{"compound": "Ga2AlN2P", "space_group": "P63mc, hexagonal", "method": "M11-L", "density of states within about 0.4 eV of the Fermi level [states/eV per atom]": 0.053}
{"compound": "CaUSi4", "space_group": "Cm, monoclinic", "method": "GGA-PBEsol", "remark": "not the ground state", "density of states within about 0.4 eV of the Fermi level [states/eV per atom]": 1.175, "spin polarisation near the Fermi level [%]": 39.01, "largest spin moment on one atom [μB]": 1.899, "energy relative to the Pmma order [meV/atom]": 14.60}
{"compound": "Fe2Ga2S5", "space_group": "P63/mmc, hexagonal", "method": "DFT-LDA", "density of states within about 0.4 eV of the Fermi level [states/eV per atom]": 0.472}
{"compound": "MgMnIn4Se8", "space_group": "R3m, rhombohedral", "method": "SCAN+rVV10", "remark": "not the ground state", "density of states within about 0.4 eV of the Fermi level [states/eV per atom]": 0.102, "spin polarisation near the Fermi level [%]": 88.05, "largest spin moment on one atom [μB]": 4.343}